First-principles data

## PbBrI (R$\bar{3}$m), biaxial ε$_∥$ = -2%, (0001) plane
rVV10 results
theoretical band gap: 1.83 eV

## Hg3Cd5S5Se3 (P3m1), on the lattice of Hg3Zn5S5Se3
PBEsol results
remark: doubtful: the gap is so narrow that the bands may be crossed or inverted
theoretical band gap: 0.03 eV

## potassium lithium cadmium sulfide KLiCdS$_2$ (P3m1)
PBEsol results
hole effective mass (harmonic mean over directions): 0.640 m0
G$_H$: 20.78 GPa
aggregate Young's modulus Y (VRH): 52.38 GPa
C11: 67.95 GPa
C12: 25.80 GPa

## ZnCd$_2$Al$_3$Bi$_3$S$_3$ (Cm)
r2SCAN results
cell volume per atom: 27.7 Å3/atom

## CuRh3 (P4/mmm), on the lattice of IrRh3
r2SCAN results
ρ(300 K): 7.7 uOhm cm

## zirconium telluride ZrTe$_2$ (P6$_3$mc)
LDA results
cell volume per atom: 28.4 Å3/atom

## zirconium oxide Zr$_2$O (P$\bar{3}$m1)
PBEsol+SOC results
DOS within ~0.2 eV of E$_F$: 0.328 states/eV per atom
Fermi-surface average of v$_F$: 4.961 10⁵ m/s

## Sn2Zn2Se3Te (C2)
vdW-DF results
remark: doubtful: it relaxed to a cell whose proportions differ from the given one's by over 8%
hole effective mass (harmonic mean over directions): 0.497 m0

## BaAg2TiF8 (P2/m), at 2 GPa
HSE06+BSE results
binding energy E$_b$ of the lowest-energy direct exciton: 1.336 eV
first bright exciton energy E$_X$: 2.431 eV

## Zr-Ti-Zn-In compound ZrTi$_2$ZnIn$_2$ (I4/mmm)
r²SCAN+SOC results
formation energy per atom: -0.28 eV per atom

## potassium lutetium bromide K$_3$LuBr$_6$ (C2/m)
MACE-MPA-0+D3(BJ) (machine-learned potential) results
remark: without LO-TO splitting
maximum zone-center phonon frequency (no LO-TO splitting): 172 1/cm

## tantalum niobium vanadium carbide Ta$_3$NbV$_2$C$_6$ (P3m1)
HISS results
cell volume per atom: 10.2 Å3/atom

## rhombohedral NaN$_3$
HSE06+BSE results
binding energy E$_b$ of the lowest-energy direct exciton: 4.005 eV
first bright exciton energy E$_X$: 4.970 eV

## greenockite (CdS), +1% strain applied along the [1$\bar{1}$00] axis
PBEsol on HSE06 bands + spin-orbit coupling results
directionally averaged electron mobility at 300 K: 386.1 cm2/V·s
longitudinal electron mobility (parallel to stress, 300 K): 395.9 cm2/V·s
average electron mobility perpendicular to the stress at 300 K: 381.2 cm2/V·s
directionally averaged hole mobility at 300 K: 26.90 cm2/V·s
longitudinal hole mobility μ$_h$ (along the stress, T = 300 K): 20.76 cm2/V·s
μ$_p$ (⊥ stress, avg., 300 K): 29.97 cm2/V·s
experimental value: unstrained CdS (P63mc): hole mobility = 0.005 m²/(V s) (300 K, pure); unstrained CdS (wurtzite, P63mc): electron mobility = 340 cm²/(V s)

## magnesium indium tin arsenide MgIn$_2$SnAs$_4$ (I$\bar{4}$2m)
LDA results
formation energy per atom: -0.26 eV per atom

## LiMg2NTe (P4/mmm)
PBEsol results
electron effective mass m*: 0.14 m0

## zirconium mercury nitride Zr$_2$HgN (Cmcm)
HSE06 results
theoretical band gap: 0.00 eV

## LaCu2GeSi (I4mm)
PBEsol results
K$_0$: 113 GPa

## cobalt iridium nickel silicide Co$_5$IrNi$_2$Si$_4$ (I$\bar{4}$2m)
r²SCAN+rVV10 results
cell volume per atom: 12.2 Å3/atom

## Hf-Sn compound Hf$_2$Sn (Cmmm), +2% (100) biaxial strain, out-of-plane dimension fixed
r2SCAN results
lowest zone-center optical phonon frequency (negative if imaginary): 78.58 1/cm

## Sr-Au-Zn-Ga compound SrAu$_2$ZnGa (I$\bar{4}$m2)
PET-OMat-S (machine-learned potential) results
lowest zone-center optical phonon frequency (negative if imaginary): 47.33 1/cm

## potassium indium gallium oxide K$_3$In$_2$GaO$_6$ (C2/m)
DD-r²SCANH+SOC results
theoretical lowest direct band-gap energy E$_{dir}$: 5.491 eV

## lutetium aluminum gallium nitride Lu$_2$Al$_2$GaN$_5$ (R$\bar{3}$m)
r2SCAN results
lowest zone-center optical phonon frequency (negative if imaginary): 60.91 1/cm
⟨ε$_∞$⟩: 7.062
directionally averaged long-wavelength refractive index: 2.657
birefringence Δn (n$_e$ − n$_o$): -0.054

## V-W-Mo compound VW$_2$Mo$_5$ (I4/mmm)
HSE06 results
remark: without LO-TO splitting
maximum zone-center phonon frequency (no LO-TO splitting): 291 1/cm